Task: estimate the HSE06 result for a Si vacancy paired with an interstitial H atom in 4H-SiC (4H polytype, charge 0, spin 3/2, on the hexagonal site of Si, about C3v symmetry, nucleus: C with 3 Si at 1.84 to 1.85 Å, with the most spin, mean of 3 alike) (remark: a state with opposed spins is lower; not HSE06's ground state).
Answer: A(¹³C) principal value (smallest in magnitude) 11.4 MHz, intermediate-magnitude principal value of the ¹³C hyperfine tensor 11.6 MHz, ¹³C hyperfine tensor eigenvalue with the largest absolute value 75.8 MHz and core-polarization contribution to the ¹³C isotropic hyperfine coupling constant -24.7 MHz